Simulation summary

PBEsol on HSE06 geometries run on ordered Hf0.5Zr0.5O2 (space group Pc), substitutional Y impurity at the Zr site, polar orthorhombic phase, Hf and Zr in alternate (001) planes, charge +1, spin 1, about C1 symmetry, nucleus: Zr with 7 O at 2.08 to 2.19 Å, 2.13 Å from the atom with the most spin (remark: a lower, rearranged state exists; the isotropic part is numerically unsure by about 3 MHz; the isotropic part lacks core polarization) finished: ⁹¹Zr Fermi contact term A_iso = 5.61 MHz
r2SCAN on HSE06 geometries run on monoclinic ZrO2 (space group P21/c), C on O's site next to Ca on Zr's site, charge -1, spin 1/2, on the O site with 3 Zr at a mean 2.09 Å, about C1 symmetry, nucleus: Zr with 6 O at 2.05 to 2.31 Å and 1 C at 2.25 Å, 2.25 Å from the atom with the most spin (remark: the isotropic part is numerically unsure by about 3 MHz; the isotropic part lacks core polarization; in a test radical the isotropic part was over 25% off the all-electron value) finished: ⁹¹Zr Fermi contact term A_iso = 13.6 MHz